Relaxed structures from a DFT study of a Ge dangling bond (backed by three Ge) near the interface of GeO2 on Ge(001)

They can include metastable forms and reference structures, such as a clean host or a free molecule. Learned potentials proposed many of the starting structures, and made any amorphous part.

A reaction's end (FGe124H7O63), relaxed in r2SCAN:
195
Lattice="11.3532 0 0 0 11.3532 0 0.4811 -0.3806 28.5721" pbc="T T T"
H 4.349 9.252 0.073
O 4.829 5.116 0.236
O 5.843 0.497 0.587
O 3.158 2.861 0.844
O 8.446 8.441 0.86
H 11.25 5.282 1.055
Ge 7.256 1.315 1.318
Ge 2.048 7.419 1.323
Ge 9.776 9.53 1.346
Ge 1.979 1.665 1.458
Ge 3.877 9.158 1.507
Ge 4.259 4.074 1.553
Ge 10.19 4.301 1.551
Ge 7.466 7.142 1.624
Ge 0.192 8.392 2.661
Ge 3.064 11.18 2.704
Ge 8.619 11.194 2.721
Ge 0.174 2.712 2.801
Ge 5.947 2.8 2.777
Ge 2.913 5.618 2.825
Ge 5.736 8.32 2.874
Ge 8.765 5.618 2.994
Ge 4.51 1.276 4.138
Ge 10.071 1.258 4.149
Ge 1.519 4.181 4.241
Ge 7.182 9.838 4.188
Ge 1.526 9.883 4.152
Ge 7.273 4.185 4.288
Ge 4.384 6.91 4.312
Ge 10.218 7.048 4.279
Ge 3.03 2.721 5.543
Ge 8.702 2.711 5.615
Ge 2.956 8.433 5.602
Ge 8.675 8.451 5.589
Ge 0.119 11.242 5.62
Ge 5.82 5.537 5.715
Ge 0.184 5.585 5.717
Ge 5.854 11.262 5.656
Ge 1.579 1.329 6.983
Ge 7.271 7.019 7.026
Ge 4.401 9.835 7.028
Ge 7.284 1.315 7.063
Ge 4.402 4.099 7.077
Ge 10.09 4.144 7.061
Ge 1.604 7.008 7.092
Ge 10.069 9.836 7.066
Ge 2.98 -0.089 8.418
Ge 0.184 2.733 8.45
Ge 8.662 5.585 8.44
Ge 5.84 8.422 8.448
Ge 8.679 -0.095 8.502
Ge 5.848 2.71 8.479
Ge 3.014 5.566 8.492
Ge 0.144 8.408 8.473
Ge 1.589 9.837 9.85
Ge 4.394 1.301 9.865
Ge 10.129 1.323 9.894
Ge 1.579 4.145 9.903
Ge 7.259 4.176 9.86
Ge 4.451 6.993 9.892
Ge 10.072 6.98 9.883
Ge 7.239 9.834 9.903
Ge 0.197 -0.122 11.29
Ge 5.777 -0.113 11.296
Ge 3.017 2.725 11.315
Ge 8.706 2.793 11.26
Ge 5.847 5.556 11.311
Ge 11.495 5.568 11.297
Ge 3.019 8.44 11.274
Ge 8.661 8.4 11.311
Ge 7.203 1.399 12.584
Ge 1.625 1.265 12.73
Ge 4.419 4.16 12.75
Ge 1.587 7.013 12.654
Ge 7.238 6.976 12.739
Ge 10.128 9.815 12.694
Ge 10.104 4.165 12.759
Ge 4.384 9.838 12.782
Ge 8.626 -0.029 13.895
Ge 11.571 2.691 14.098
Ge 2.964 5.608 14.101
Ge 11.58 8.392 14.14
Ge 5.852 2.729 14.153
Ge 8.682 5.61 14.176
Ge 5.786 8.374 14.159
Ge 2.993 -0.108 14.282
Ge 7.319 9.868 15.324
Ge 10.064 1.249 15.38
Ge 1.626 4.124 15.511
Ge 7.26 4.172 15.575
Ge 4.279 7.025 15.628
Ge 10.181 6.97 15.587
Ge 4.525 1.27 15.661
Ge 1.556 9.788 15.733
Ge 9.168 8.956 16.589
Ge 10.892 10.777 16.743
Ge 8.943 2.879 16.788
Ge 6.03 -0.22 16.91
Ge 3.341 3.04 16.926
Ge 11.351 5.264 16.914
Ge 5.643 5.463 16.896
O 10.098 4.087 17.331
Ge 2.958 8.412 17.273
O 4.492 4.26 17.539
H 6.913 0.627 17.823
O 6.401 6.425 18.196
O 8.398 8.852 18.199
O 8.457 2.138 18.332
H 0.576 5.621 18.264
O 10.806 0.179 18.367
O 2.541 2.459 18.399
Ge 4.707 9.723 18.393
O 2.091 7.441 18.56
O 10.681 7.52 19.337
O 3.953 11.073 19.263
O 6.742 3.885 19.566
O 5.502 8.734 19.646
Ge 9.2 8.421 19.688
O 1.117 9.759 19.684
Ge 8.245 2.995 19.829
Ge 6.368 7.22 19.758
Ge 0.968 8.02 19.785
Ge 11.085 10.809 19.924
Ge 2.623 2.962 20.069
O 9.638 3.974 20.178
O 3.854 4.175 20.305
O 1.132 3.762 20.457
O 7.967 7.48 20.468
O 9.727 9.865 20.538
Ge 5.518 4.401 20.728
Ge 3.966 0.219 20.923
O 11.512 0.746 20.986
O 5.669 6.128 20.956
O 2.874 1.564 21.081
O 8.043 1.891 21.169
Ge 10.969 3.891 21.3
O 5.6 0.674 21.355
O 1.282 7.588 21.449
O 3.471 10.236 21.922
O 10.882 5.448 22.038
Ge 6.572 1.898 22.122
O 5.886 3.512 22.192
O 10.732 2.774 22.618
O 5.656 8.419 22.552
Ge 11.252 1.109 22.675
Ge 0.433 6.74 22.735
Ge 4.402 9.492 23.192
O 10.067 0.004 23.262
O 10.456 7.588 23.547
O 3.372 2.907 23.572
O 7.699 6.423 23.616
O 1.292 1.004 23.732
Ge 6.101 7.159 23.715
O 6.968 1.517 23.761
O 1.691 6.234 23.845
O 4.662 6.113 23.894
H 3.941 3.574 23.976
O 3.217 8.6 24.122
O 5.013 10.807 24.173
Ge 9.23 6.748 24.509
Ge 3.182 6.896 24.507
Ge 2.13 2.264 24.607
O 7.926 10.342 24.605
Ge 6.558 0.079 24.655
Ge 9.514 -0.27 24.907
O 1.036 3.577 24.977
O 10.013 5.244 24.987
O 6.011 8.188 25.143
O 10.478 9.814 25.595
H 9.454 0.989 25.744
Ge 11.16 4.32 25.927
O 8.756 7.689 25.912
O 2.905 1.573 26.013
O 3.093 6.58 26.233
O 6.438 0.638 26.31
O 1.694 10.324 26.424
Ge 7.113 7.971 26.47
O 10.266 3.07 26.766
O 0.578 7.831 26.887
Ge 11.567 9.531 26.903
Ge 2.696 0.22 27.086
O 6.528 6.47 27.13
O 0.651 5.266 27.194
Ge 1.791 6.669 27.42
O 6.873 9.378 27.479
O 4.201 10.78 27.505
Ge 5.951 10.889 27.564
H 10.75 5.787 27.79
O 7.779 3.949 27.92
F 9.823 5.894 28.101
Ge 9.315 3.16 28.262
O 1.793 0.722 28.497
Ge 6.923 5.392 28.456
O 10.868 9.955 28.453
O 8.787 1.488 28.569

A reaction's end (FGe124H7O63), relaxed in r2SCAN:
195
Lattice="11.3532 0 0 0 11.3532 0 0.4811 -0.3806 28.5721" pbc="T T T"
O 1.394 0.849 0.025
O 5.021 4.806 0.121
H 4.384 9.346 0.097
O 5.794 0.578 0.561
O 8.584 8.228 0.806
O 3.222 2.758 0.854
F 11.267 5.584 1.216
Ge 7.21 1.371 1.311
Ge 2.042 7.447 1.272
Ge 9.769 9.478 1.317
Ge 2.031 1.591 1.492
Ge 4.29 4.015 1.531
Ge 3.88 9.17 1.509
Ge 10.123 4.274 1.602
Ge 7.454 7.112 1.669
Ge 2.942 5.637 2.736
Ge 0.216 8.402 2.652
Ge 8.603 11.186 2.655
Ge 0.213 2.697 2.782
Ge 3.092 11.153 2.778
Ge 5.924 2.782 2.852
Ge 5.744 8.351 2.877
Ge 8.714 5.593 3.065
Ge 10.069 1.244 4.114
Ge 4.516 1.254 4.198
Ge 1.562 4.198 4.195
Ge 1.525 9.866 4.176
Ge 7.197 9.857 4.186
Ge 4.399 6.894 4.281
Ge 10.236 7.044 4.26
Ge 7.251 4.153 4.356
Ge 3.028 2.724 5.547
Ge 8.718 2.681 5.626
Ge 2.967 8.407 5.595
Ge 8.691 8.449 5.573
Ge 0.116 11.244 5.615
Ge 5.806 5.541 5.736
Ge 0.208 5.578 5.691
Ge 5.874 11.246 5.689
Ge 1.575 1.331 6.981
Ge 10.113 4.136 7.046
Ge 7.279 7.024 7.019
Ge 4.407 9.812 7.031
Ge 7.299 1.302 7.086
Ge 4.396 4.096 7.09
Ge 1.614 6.994 7.089
Ge 10.073 9.833 7.064
Ge 2.984 -0.097 8.407
Ge 8.676 5.579 8.421
Ge 8.69 -0.109 8.517
Ge 0.19 2.73 8.455
Ge 5.854 2.707 8.482
Ge 3.013 5.558 8.505
Ge 0.153 8.402 8.464
Ge 5.849 8.413 8.455
Ge 1.595 9.832 9.844
Ge 4.397 1.293 9.861
Ge 10.137 1.317 9.899
Ge 1.582 4.137 9.913
Ge 7.27 4.176 9.852
Ge 4.457 6.985 9.896
Ge 10.078 6.974 9.875
Ge 7.244 9.826 9.912
Ge 0.206 -0.128 11.29
Ge 5.779 -0.117 11.297
Ge 3.023 2.715 11.318
Ge 8.71 2.789 11.257
Ge 5.857 5.549 11.309
Ge 11.497 5.565 11.297
Ge 3.025 8.437 11.271
Ge 8.668 8.39 11.311
Ge 7.206 1.397 12.583
Ge 1.591 7.01 12.648
Ge 1.632 1.255 12.733
Ge 4.428 4.154 12.747
Ge 7.243 6.971 12.739
Ge 10.134 9.809 12.692
Ge 10.106 4.16 12.757
Ge 4.387 9.834 12.783
Ge 8.63 -0.034 13.891
Ge 11.573 2.684 14.094
Ge 2.97 5.606 14.092
Ge 11.588 8.387 14.138
Ge 5.858 2.727 14.155
Ge 8.687 5.605 14.174
Ge 5.789 8.369 14.158
Ge 2.998 -0.117 14.288
Ge 7.322 9.862 15.32
Ge 10.065 1.245 15.377
Ge 1.633 4.121 15.497
Ge 7.265 4.173 15.578
Ge 4.278 7.022 15.627
Ge 10.188 6.965 15.58
Ge 4.53 1.266 15.661
Ge 1.561 9.777 15.739
Ge 9.173 8.949 16.583
Ge 10.894 10.771 16.735
Ge 8.949 2.88 16.787
Ge 6.036 -0.224 16.907
Ge 3.343 3.039 16.918
Ge 11.362 5.261 16.904
Ge 5.645 5.466 16.894
O 10.112 4.082 17.324
Ge 2.958 8.4 17.29
O 4.499 4.255 17.531
H 6.922 0.622 17.819
H 0.594 5.619 18.25
O 6.378 6.456 18.186
O 8.408 8.84 18.194
O 8.457 2.159 18.336
O 10.803 0.17 18.358
O 2.527 2.475 18.389
Ge 4.705 9.733 18.394
O 2.106 7.42 18.581
O 3.954 -0.252 19.241
O 10.682 7.494 19.336
O 6.744 3.925 19.556
Ge 9.207 8.405 19.683
O 5.514 8.764 19.653
O 1.119 9.735 19.651
Ge 8.247 3.033 19.825
Ge 6.362 7.238 19.756
Ge 0.966 7.999 19.794
Ge 11.095 10.792 19.909
Ge 2.617 2.985 20.055
O 9.639 4.015 20.176
O 3.846 4.201 20.283
O 1.126 3.782 20.453
O 7.965 7.475 20.463
O 9.74 9.848 20.53
Ge 5.508 4.428 20.714
Ge 3.973 0.249 20.902
O 5.644 6.154 20.945
O 11.55 0.72 20.966
O 2.887 1.596 21.075
O 8.04 1.929 21.161
O 5.608 0.702 21.328
Ge 10.966 3.9 21.305
O 1.251 7.599 21.472
O 3.486 10.252 21.883
Ge 6.567 1.93 22.107
O 10.89 5.436 22.085
O 5.869 3.538 22.177
O 10.711 2.741 22.578
O 5.669 8.444 22.577
Ge 11.268 1.09 22.65
Ge 0.415 6.751 22.772
O 10.08 -0.02 23.227
Ge 4.403 9.527 23.173
O 10.428 7.589 23.583
O 1.308 0.967 23.702
O 6.977 1.55 23.742
O 3.447 2.794 23.67
O 7.682 6.446 23.671
Ge 6.095 7.202 23.765
O 1.682 6.282 23.889
O 4.649 6.171 23.956
H 3.94 3.529 24.054
O 3.204 8.659 24.097
O 5.009 10.855 24.14
Ge 3.166 6.971 24.548
Ge 6.556 0.112 24.632
Ge 2.107 2.222 24.624
Ge 9.22 6.74 24.565
O 7.914 10.362 24.572
Ge 9.51 -0.27 24.868
O 0.993 3.543 24.854
O 10.02 5.245 25.012
O 6.023 8.247 25.184
O 10.432 9.793 25.574
H 9.475 0.995 25.699
Ge 11.219 4.337 25.91
O 8.727 7.605 26.019
O 2.746 1.539 26.105
O 6.453 0.681 26.285
O 3.068 6.759 26.282
O 1.668 10.214 26.436
Ge 7.094 8.01 26.53
O 10.345 3.039 26.727
O 11.777 7.769 26.934
Ge 11.5 9.482 26.893
Ge 2.681 0.108 27.088
O 0.814 5.171 27.116
O 6.372 6.625 27.306
Ge 1.708 6.662 27.418
O 4.236 10.709 27.366
O 6.955 9.461 27.499
Ge 5.965 10.928 27.537
O 8.119 4.391 27.633
H 1.191 2.648 28.196
Ge 9.355 3.257 28.165
H 1.42 3.35 28.264
O 10.781 9.955 28.425
O 8.617 1.686 28.532
Ge 6.942 5.422 28.45

A reaction's end (FGe124H7O63), relaxed in r2SCAN:
195
Lattice="11.3532 0 0 0 11.3532 0 0.4811 -0.3806 28.5721" pbc="T T T"
O 5.028 4.781 0.098
H 4.346 9.294 0.08
F 1.546 4.125 0.155
O 5.83 0.522 0.598
O 8.592 8.206 0.803
O 3.441 2.547 0.954
H 11.019 5.532 1.071
Ge 7.224 1.367 1.323
Ge 2.04 7.443 1.301
Ge 9.763 9.464 1.327
Ge 1.997 1.634 1.455
Ge 4.317 3.986 1.518
Ge 3.868 9.177 1.509
Ge 10.155 4.373 1.565
Ge 7.443 7.104 1.668
Ge 0.206 2.77 2.747
Ge 2.942 5.597 2.716
Ge 0.194 8.385 2.673
Ge 3.024 11.156 2.739
Ge 8.616 11.189 2.661
Ge 5.95 2.792 2.862
Ge 5.737 8.351 2.87
Ge 8.708 5.584 3.06
Ge 10.102 1.262 4.086
Ge 4.497 1.244 4.154
Ge 1.565 4.195 4.206
Ge 1.528 9.844 4.183
Ge 7.197 9.855 4.181
Ge 4.4 6.872 4.263
Ge 10.212 7.029 4.276
Ge 7.274 4.144 4.369
Ge 3.036 2.713 5.538
Ge 8.739 2.669 5.624
Ge 2.975 8.386 5.591
Ge 8.684 8.451 5.58
Ge 0.123 11.244 5.601
Ge 5.813 5.531 5.729
Ge 0.208 5.575 5.696
Ge 5.858 11.248 5.665
Ge 1.582 1.323 6.976
Ge 7.276 7.017 7.019
Ge 4.411 9.804 7.02
Ge 7.296 1.295 7.069
Ge 4.397 4.09 7.083
Ge 10.121 4.125 7.05
Ge 1.614 6.989 7.092
Ge 10.073 9.839 7.056
Ge 2.988 -0.106 8.4
Ge 8.678 5.572 8.418
Ge 8.684 -0.112 8.509
Ge 0.198 2.72 8.456
Ge 5.858 2.702 8.473
Ge 3.013 5.549 8.502
Ge 0.153 8.404 8.459
Ge 5.849 8.409 8.453
Ge 7.272 4.169 9.848
Ge 1.597 9.829 9.84
Ge 4.402 1.286 9.854
Ge 10.135 1.311 9.893
Ge 1.587 4.128 9.913
Ge 4.457 6.979 9.891
Ge 10.081 6.97 9.87
Ge 7.246 9.82 9.909
Ge 0.206 -0.133 11.285
Ge 5.782 -0.123 11.294
Ge 3.029 2.707 11.316
Ge 8.711 2.783 11.255
Ge 5.858 5.543 11.304
Ge 11.499 5.559 11.292
Ge 3.026 8.431 11.268
Ge 8.671 8.384 11.308
Ge 7.207 1.391 12.581
Ge 1.593 7.004 12.645
Ge 1.633 1.249 12.729
Ge 4.432 4.147 12.746
Ge 7.243 6.964 12.736
Ge 10.137 9.803 12.689
Ge 10.107 4.155 12.753
Ge 4.388 9.828 12.779
Ge 8.633 -0.039 13.888
Ge 11.575 2.68 14.091
Ge 2.973 5.599 14.09
Ge 11.59 8.38 14.136
Ge 5.861 2.72 14.156
Ge 8.686 5.598 14.172
Ge 5.789 8.362 14.156
Ge 2.999 -0.122 14.285
Ge 7.324 9.856 15.315
Ge 10.067 1.241 15.376
Ge 1.634 4.115 15.495
Ge 7.269 4.164 15.58
Ge 4.279 7.015 15.627
Ge 10.187 6.958 15.576
Ge 4.53 1.262 15.663
Ge 1.562 9.771 15.736
Ge 9.173 8.941 16.579
Ge 10.894 10.762 16.729
Ge 8.956 2.875 16.794
Ge 3.341 3.036 16.922
Ge 11.364 5.257 16.901
Ge 5.645 5.457 16.894
Ge 6.042 11.126 16.903
O 10.121 4.074 17.334
Ge 2.961 8.399 17.288
O 4.496 4.252 17.538
H 6.928 0.616 17.815
H 0.6 5.629 18.242
O 6.386 6.438 18.188
O 8.408 8.83 18.191
O 8.466 2.151 18.344
O 10.8 0.163 18.352
O 2.516 2.48 18.391
Ge 4.714 9.726 18.389
O 2.108 7.435 18.594
O 3.965 11.094 19.239
O 10.688 7.502 19.346
O 6.737 3.903 19.563
O 5.516 8.751 19.649
Ge 9.204 8.403 19.682
O 1.115 9.751 19.687
Ge 8.245 3.022 19.833
Ge 6.365 7.226 19.754
Ge 0.969 8.013 19.805
Ge 11.078 10.799 19.911
Ge 2.608 2.975 20.062
O 9.629 4.016 20.186
O 3.845 4.181 20.3
O 1.123 3.78 20.47
O 7.967 7.467 20.463
O 9.724 9.851 20.529
Ge 5.508 4.416 20.722
Ge 3.971 0.24 20.9
O 5.647 6.143 20.946
O 11.495 0.746 20.962
O 2.861 1.569 21.063
O 8.042 1.921 21.174
O 5.599 0.708 21.336
Ge 10.958 3.907 21.31
O 1.258 7.599 21.481
O 3.495 10.24 21.883
Ge 6.568 1.924 22.12
O 10.881 5.442 22.094
O 5.879 3.537 22.191
O 10.7 2.762 22.599
O 5.682 8.435 22.573
Ge 11.232 1.103 22.65
Ge 0.422 6.749 22.776
O 10.045 -0.001 23.239
Ge 4.414 9.517 23.171
O 3.393 2.842 23.591
O 10.443 7.587 23.603
O 1.277 0.976 23.697
O 7.699 6.438 23.679
O 6.969 1.54 23.758
Ge 6.107 7.19 23.758
O 4.662 6.154 23.939
O 1.691 6.267 23.888
H 3.925 3.542 23.99
O 3.212 8.643 24.09
O 5.009 10.84 24.15
Ge 3.18 6.955 24.531
Ge 2.106 2.23 24.59
Ge 9.228 6.751 24.581
O 7.91 10.362 24.609
Ge 6.547 0.107 24.656
Ge 9.502 -0.258 24.889
O 1.005 3.555 24.891
O 10.029 5.259 25.063
O 6.019 8.231 25.177
O 10.455 9.813 25.572
H 9.469 1.002 25.727
Ge 11.207 4.319 25.933
O 2.822 1.525 26.018
O 8.729 7.629 26.021
O 6.425 0.675 26.307
O 3.092 6.731 26.268
Ge 7.084 8.003 26.531
O 1.697 10.214 26.47
O 10.399 3.031 26.807
O 0.451 7.759 26.859
Ge 11.52 9.481 26.886
Ge 2.676 0.159 27.084
O 0.849 5.159 27.156
O 6.385 6.594 27.283
Ge 1.75 6.714 27.418
O 6.917 9.444 27.502
O 4.21 10.751 27.451
O 8.142 4.374 27.64
Ge 5.949 10.928 27.57
H 1.518 4.233 28.043
Ge 9.358 3.24 28.227
Ge 6.949 5.401 28.442
O 10.822 9.913 28.434
O 1.807 0.655 28.513
O 8.604 1.664 28.515

A reaction's end (FGe124H7O63), relaxed in r2SCAN:
195
Lattice="11.3532 0 0 0 11.3532 0 0.4811 -0.3806 28.5721" pbc="T T T"
O 8.231 1.979 -0.001
H 4.379 9.308 0.087
O 4.888 4.963 0.16
O 5.805 0.578 0.575
O 3.149 2.837 0.839
O 8.491 8.323 0.845
F 11.253 5.57 1.192
Ge 7.225 1.356 1.327
Ge 2.041 7.44 1.284
Ge 9.762 9.488 1.334
Ge 1.973 1.643 1.45
Ge 4.244 4.055 1.54
Ge 3.862 9.173 1.501
Ge 10.092 4.284 1.621
Ge 7.423 7.123 1.664
Ge 0.202 8.395 2.654
Ge 3.055 11.18 2.721
Ge 8.603 11.19 2.68
Ge 0.188 2.717 2.794
Ge 5.912 2.804 2.816
Ge 2.915 5.649 2.78
Ge 5.714 8.351 2.883
Ge 8.695 5.619 3.071
Ge 10.05 1.26 4.128
Ge 4.49 1.271 4.158
Ge 1.532 4.208 4.217
Ge 1.51 9.887 4.156
Ge 7.181 9.854 4.185
Ge 7.225 4.168 4.345
Ge 4.375 6.911 4.303
Ge 10.22 7.055 4.273
Ge 3.014 2.731 5.542
Ge 8.691 2.699 5.625
Ge 2.944 8.433 5.596
Ge 8.673 8.458 5.582
Ge 0.105 11.254 5.613
Ge 0.181 5.587 5.707
Ge 5.789 5.552 5.74
Ge 5.846 11.26 5.664
Ge 1.564 1.337 6.98
Ge 7.265 7.029 7.025
Ge 4.391 9.829 7.027
Ge 7.273 1.309 7.074
Ge 4.378 4.103 7.089
Ge 10.088 4.143 7.054
Ge 1.595 7.01 7.09
Ge 10.059 9.844 7.063
Ge 2.97 -0.087 8.41
Ge 8.658 5.587 8.431
Ge 8.67 -0.098 8.508
Ge 0.175 2.735 8.453
Ge 5.836 2.713 8.48
Ge 2.997 5.569 8.501
Ge 5.833 8.424 8.451
Ge 11.489 8.412 8.468
Ge 1.583 9.838 9.845
Ge 4.384 1.3 9.864
Ge 10.12 1.323 9.895
Ge 1.567 4.144 9.91
Ge 7.254 4.179 9.855
Ge 4.444 6.992 9.892
Ge 10.064 6.982 9.879
Ge 7.23 9.834 9.909
Ge 0.192 -0.123 11.287
Ge 5.767 -0.112 11.297
Ge 3.009 2.723 11.317
Ge 8.697 2.792 11.258
Ge 5.843 5.555 11.308
Ge 11.484 5.569 11.296
Ge 3.014 8.442 11.271
Ge 8.655 8.398 11.311
Ge 7.196 1.399 12.585
Ge 1.583 7.011 12.646
Ge 1.62 1.259 12.73
Ge 4.417 4.157 12.747
Ge 7.231 6.974 12.738
Ge 10.125 9.813 12.691
Ge 10.095 4.162 12.756
Ge 4.378 9.836 12.782
Ge 8.622 -0.032 13.893
Ge 11.564 2.687 14.093
Ge 2.961 5.607 14.093
Ge 11.58 8.388 14.134
Ge 5.847 2.728 14.155
Ge 8.676 5.606 14.173
Ge 5.779 8.371 14.158
Ge 2.988 -0.114 14.286
Ge 7.317 9.861 15.32
Ge 10.06 1.244 15.378
Ge 1.627 4.119 15.498
Ge 7.258 4.17 15.578
Ge 4.273 7.02 15.626
Ge 10.183 6.963 15.574
Ge 4.521 1.266 15.662
Ge 1.556 9.772 15.735
Ge 9.168 8.943 16.58
Ge 10.889 10.763 16.728
Ge 8.946 2.879 16.788
Ge 6.032 -0.224 16.905
Ge 3.335 3.038 16.923
Ge 11.356 5.261 16.901
Ge 5.639 5.462 16.894
O 10.103 4.088 17.323
Ge 2.956 8.396 17.288
O 4.492 4.254 17.534
H 6.916 0.623 17.818
H 0.589 5.62 18.246
O 6.375 6.448 18.186
O 8.414 8.821 18.194
O 8.468 2.159 18.341
O 10.806 0.15 18.355
O 2.52 2.475 18.394
Ge 4.707 9.726 18.392
O 2.107 7.408 18.575
O 3.963 -0.256 19.239
O 10.687 7.472 19.353
O 6.751 3.919 19.562
Ge 9.21 8.386 19.684
O 5.515 8.754 19.651
O 1.121 9.713 19.666
Ge 8.259 3.035 19.829
Ge 6.361 7.227 19.757
Ge 0.974 7.977 19.799
Ge 11.095 10.772 19.906
Ge 2.62 2.974 20.064
O 9.642 4.029 20.186
O 3.855 4.183 20.292
O 1.132 3.773 20.471
O 7.966 7.459 20.463
O 9.738 9.832 20.529
Ge 5.516 4.415 20.724
Ge 3.987 0.241 20.901
O 5.647 6.143 20.95
O 11.544 0.704 20.957
O 2.889 1.579 21.074
O 8.056 1.921 21.157
O 5.62 0.703 21.327
Ge 10.967 3.888 21.316
O 1.282 7.552 21.468
O 3.518 10.236 21.879
Ge 6.588 1.92 22.111
O 10.91 5.402 22.143
O 5.891 3.528 22.187
Ge 11.264 1.071 22.64
O 10.679 2.71 22.562
O 5.715 8.432 22.564
Ge 0.461 6.723 22.787
O 10.09 -0.042 23.24
Ge 4.445 9.513 23.162
O 3.404 2.863 23.617
O 10.483 7.579 23.598
O 1.328 0.956 23.659
O 7.008 1.53 23.742
O 7.735 6.445 23.684
Ge 6.141 7.192 23.755
O 4.699 6.157 23.946
O 1.733 6.258 23.903
H 3.931 3.551 24.042
O 3.242 8.641 24.078
O 5.047 10.838 24.136
Ge 3.22 6.959 24.548
Ge 6.585 0.103 24.646
Ge 2.101 2.226 24.582
Ge 9.266 6.753 24.585
O 7.948 10.357 24.629
O 0.909 3.475 24.824
Ge 9.555 -0.288 24.894
O 10.054 5.279 25.118
O 6.048 8.248 25.165
O 10.496 9.77 25.569
H 9.546 0.975 25.729
O 2.797 1.53 26.027
Ge 11.267 4.33 25.959
O 8.755 7.652 26.016
O 6.435 0.68 26.293
O 3.155 6.777 26.286
Ge 7.108 8.024 26.52
O 1.713 10.191 26.481
O 10.372 3.07 26.806
O 0.497 7.715 26.896
Ge 11.548 9.43 26.895
Ge 2.659 0.16 27.085
O 1.021 5.07 27.093
O 6.434 6.59 27.246
Ge 1.795 6.626 27.415
O 6.911 9.456 27.504
O 4.204 10.786 27.473
Ge 5.945 10.941 27.554
O 7.926 4.173 27.704
H 9.718 6.156 27.682
Ge 9.321 3.224 28.205
H 10.226 5.933 28.174
Ge 6.906 5.407 28.45
O 10.82 9.897 28.423
O 1.778 0.655 28.514
